According to hybrid DFT (HSE06), the (11-20) surface of Ga3Al2P2Sb3 (R3m) (8.3 Å film) has a calculated minimum direct band gap of 1.789 eV.
According to HSEsol, MgCdZn$_{2}$Si$_{2}$O$_{8}$ (#6) (remark: doubtful: it includes the strain energy of another functional's geometry) has a ΔH$_{mix}$ relative to CdZnSiO$_{4}$ (P2/m) and MgZnSiO$_{4}$ (P2/m) of 8.152 meV/atom.
At the PET-OMat-S (machine-learned potential) level, Ir2Ni (Pnma) shows a V/N of 13.4 A^3/atom.
According to vdW-DF-cx, Mn substituting for Fe in NbFeSe2 (P21/c) (1 in 8) has a D(E) averaged from about 0.4 eV below to about 0.4 eV above E$_{F}$ of 0.551 states/eV per atom, a spin polarization ratio near the Fermi energy of -12.26 %, a total magnetic moment per cell of 14.24 Bohr magnetons and a largest atomic spin magnetic moment of 2.558 Bohr magnetons.
According to DFT (r2SCAN), a film, in (100) orientation, of HfGe$_{2}$BiO$_{8}$ (slab thickness of about 10 Å) has a D(E) averaged from about 0.2 eV below to about 0.2 eV above E$_{F}$ of 0.201 states/eV per atom.
According to hybrid DFT (HSE06), KScS$_{2}$ (#166) has a calculated largest spacing between adjacent energy levels near the Fermi level of 2.834 eV and a calculated E$_{LUMO}$ − E$_{HOMO}$ of 2.834 eV.
According to r2SCAN+SOC, the (110) facet of MgTi$_{4}$Rh$_{5}$ (#123) (film 4.4 angstroms in thickness) has a WF of 4.24 eV.
According to mBJ, HfPtGe (#62) has a calculated E$_{LUMO}$ − E$_{HOMO}$ of 0.000 eV.
According to CAM-B3LYP, an In substitutional on Si ($\mathrm{In_{Si}}$) in Mg$_{2}$GeSiN$_{4}$ (#31) (1 of 4 replaced) has a total magnetic moment per cell of 1 Bohr magnetons and a largest atomic spin magnetic moment of 0.640 Bohr magnetons.
At the rev-vdW-DF2 level, a Ge substitutional on Al ($\mathrm{Ge_{Al}}$) (next to 4 Al, 2 Ir and 6 Pt) in IrPt$_{2}$Al$_{3}$ (#69) (1 of 12 replaced) (remark: doubtful: it includes the strain energy of another functional's geometry) shows a ΔE$_{sub}$ of 2.16 eV.
At the hybrid DFT (HSE06) level, the (100) facet of Rb$_{4}$IrO$_{4}$ (#87) (film 4.1 angstroms in thickness) (remark: not the ground state) shows a net spin moment of 0.33 Bohr magnetons per atom.
According to r2SCAN+rVV10, a neutral H vacancy ($\mathrm{V_{H}}$) in lithium hydroselenide (#9) (relative to the pure elements, supercell of 72 atoms) (remark: doubtful: it includes the strain energy of another functional's geometry) has a defect formation enthalpy ΔH$_{f}$ of 1.15 eV.